| compound | symmetry | system | theory | E_sol(Zr) [eV] | dissolution energy of zirconium at saturation [eV] | misfit volume of Zr [Å^3] |
|---|---|---|---|---|---|---|
| intermetallic CoGa2 | P4/mmm, no. 123 | dilute Zr dopant | r²SCAN | 0.33 | 1.91 | 10.2 |